Simulation summary

formula  symmetry  functional  result
Bi2SnS4  No. 62  r2SCAN+rVV10  me*[010] 0.22 m0; electron effective mass along [001] 0.26 m0; electron effective mass along a 0.42 m0
thallium(I) trithiocarbonate  No. 15  r2SCAN+rVV10  electron effective mass at 5° from the normal to the bc plane 0.65 m0; me*[010] 0.74 m0; effective mass of electrons at an angle of 5° to the crystallographic c axis 1.1 m0
Na3Nd2SmTe6  No. 12  r2SCAN+rVV10  me*[010] 0.39 m0; electron effective mass along a 0.39 m0; out-of-plane (⊥ ab) electron effective mass m* 0.56 m0
Ca4NpN4  No. 12  r2SCAN meta-GGA  me*[010] 1.6 m0; electron effective mass along a 3.9 m0
C18H15BrF3NO  P1  r2SCAN+rVV10  me* at 4° from a 1.1 m0; electron effective mass at 17° from the normal to the ab plane 5.1 m0; me* at 16° from b 8.8 m0
C16H14BrCuN2O  No. 2  r2SCAN+rVV10  me* at 19° from [101] 3.1 m0; me* at 23° from a 4.7 m0; me* at 19° from the (010) plane normal 26 m0
FeIF3  P21/c  r2SCAN+U  me* at 3° from a 11 m0
Cs2Pb3Br8  No. 12  r2SCAN+rVV10  me*[010] 0.36 m0; electron effective mass along [001] 0.61 m0; electron effective mass perpendicular to the bc plane 1.9 m0
BaGeP2  No. 15  r2SCAN+rVV10  electron effective mass at 3° from the normal to the ab plane 0.84 m0; effective mass of electrons in the plane perpendicular to that direction 0.34 m0
Gd(SH)3  No. 176  r2SCAN meta-GGA  ab-plane effective electron mass 15 m0; electron effective mass along [001] 12 m0
CsMnCrF6  No. 149  r2SCAN+U  ab-plane effective electron mass 13 m0; electron effective mass along [001] 47 m0
RbKCrS3  No. 15  r2SCAN+rVV10  electron effective mass along [001] 0.70 m0; me*[010] 11 m0; electron effective mass perpendicular to the bc plane 34 m0
C9H17CoN6  No. 2  r2SCAN+rVV10  me* at 8° from a 6.4 m0; me* at 8° from [01−1] 22 m0; me* at 33° from [1−10] 44 m0
LiAgFeBr5  No. 15  r2SCAN+U+rVV10  electron effective mass at 19° from the normal to the bc plane 14 m0; effective mass of electrons at an angle of 19° to the crystallographic c axis 25 m0
Li5OsO6  No. 12  r2SCAN meta-GGA  me* at 3° from [10−1] 1.9 m0; me* at 3° from [101] 5.1 m0; me*[010] 7.7 m0
Na3Bi2NpS6  No. 12  r2SCAN meta-GGA  me* at 2° from a 0.57 m0; me*[010] 0.58 m0; electron effective mass at 2° from the normal to the ab plane 22 m0
Li3DyY2S6  No. 12  r2SCAN meta-GGA  electron effective mass along a 0.45 m0; me*[010] 0.46 m0; out-of-plane (⊥ ab) electron effective mass m* 0.56 m0
C16H13Cl2P  No. 2  r2SCAN+rVV10  electron effective mass at 19° from the normal to the bc plane 1.8 m0; me* at 21° from b 4.2 m0; effective mass of electrons at an angle of 3° to the crystallographic c axis 13 m0
Rb3Y2ScO6  No. 12  r2SCAN meta-GGA  me*[010] 0.58 m0; electron effective mass at 2° from the normal to the bc plane 0.60 m0; effective mass of electrons at an angle of 2° to the crystallographic c axis 0.70 m0
SrZn(SO4)2  No. 148  r2SCAN meta-GGA  ab-plane effective electron mass 0.52 m0; electron effective mass along [001] 0.56 m0
C14H13Cl2NO3  No. 2  r2SCAN+rVV10  me* at 10° from [110] 7.2 m0; me* at 8° from [1−10] 22 m0
C17H12BrF5N2  No. 1  r2SCAN+rVV10  me* at 11° from [01−1] 3.9 m0; me* at 24° from [1−10] 9.0 m0; me* at 18° from [111] 19 m0
K2NaAg3(CN)6  No. 162  r2SCAN meta-GGA  ab-plane effective electron mass 0.48 m0; electron effective mass along [001] 2.8 m0
ordered Hg0.5Zn0.5Te  No. 31  r2SCAN+rVV10  me*[010] 0.055 m0; electron effective mass along a 0.056 m0; electron effective mass along [001] 0.063 m0